DFT results

| compound | space group | case | method | result |
|---|---|---|---|---|
| MoCr | Pm-3m | - | LDA | electronic density of states near the Fermi level (within about 0.2 eV) 0.655 states/eV per atom; avg. Fermi velocity vF 4.863 10⁵ m/s |
| CaBe2N2 | I4/mcm | (100) facet, film 11.1 angstroms in thickness | r²SCAN | electron affinity 2.76 eV |
| Fe2Ni12AlGa | I4/mmm | - | GGA-PBEsol | net spin moment 0.66 μ_B/atom |
| Ti3MoC3N | R3m | - | HSE | electronic density of states near the Fermi level (within about 0.2 eV) 0.288 states/eV per atom |